DFT results

Crystal; Space group; System; Theory; Result
Mn2CoSn3; Cmmm, #65; -; DFT-r2SCAN; "a-axis lattice constant 5.530 Å; b-axis length 9.247 Å; lattice parameter c 4.537 Å; crystal density 7.514 g cm⁻³; average nearest-neighbour interatomic distance 2.708 Å"
Ag5Sn; P-62m, #189; +2% biaxial strain parallel to (0001); DFT-r2SCAN; "a-axis lattice constant 5.209 Å; lattice parameter c 4.764 Å; crystal density 9.758 g cm⁻³; average nearest-neighbour interatomic distance 2.945 Å; smallest first-neighbour distance of silver 2.942 Å; distance from silver to the furthest atom in its first coordination sphere 3.042 Å"
Ag2CuAl; P2/m, #10; -; DFT-PBEsol; "a-axis lattice constant 4.652 Å; b-axis length 2.873 Å; lattice parameter c 4.720 Å; crystal density 8.481 g cm⁻³; average nearest-neighbour interatomic distance 2.734 Å; β (conventional cell) 108.1 °"
ordered Mg0.5Hg0.25Zn0.25Te; R3m, #160; -; DFT-r2SCAN; "a-axis lattice constant 4.529 Å; lattice parameter c 44.44 Å; crystal density 5.205 g cm⁻³; average nearest-neighbour interatomic distance 2.750 Å"
CuAlSn2O6; R3, #146; -; DFT-r2SCAN; "a-axis lattice constant 5.259 Å; lattice parameter c 13.62 Å; crystal density 6.473 g cm⁻³; average nearest-neighbour interatomic distance 1.973 Å"
Li3Tl2Br5; C2/m, #12; +0.5% biaxial strain parallel to (001); DFT-r2SCAN; "a-axis lattice constant 14.70 Å; b-axis length 4.240 Å; lattice parameter c 10.13 Å; crystal density 4.921 g cm⁻³; average nearest-neighbour interatomic distance 2.706 Å; smallest first-neighbour distance of bromine 2.508 Å"
ordered In0.2Ga0.2Al0.6P; Imm2, #44; -0.5% biaxial strain parallel to (001); DFT-r2SCAN; "a-axis lattice constant 3.908 Å; b-axis length 3.908 Å; lattice parameter c 27.95 Å; crystal density 3.271 g cm⁻³; average nearest-neighbour interatomic distance 2.386 Å; smallest first-neighbour distance of phosphorus 2.365 Å"
Ba2Se3; I4_1md, #109; -; DFT-r2SCAN; "a-axis lattice constant 6.207 Å; lattice parameter c 16.89 Å; crystal density 5.221 g cm⁻³; average nearest-neighbour interatomic distance 2.887 Å"